Ta₂Au (space group No. 140) was studied in MACE-MPA-0 (machine-learned potential), where its enthalpy of formation equals 0.14 eV atom⁻¹.

Within DFT (r2SCAN), Pt₃Zn₂ (space group No. 123) is found to have an enthalpy of formation of -0.50 eV atom⁻¹.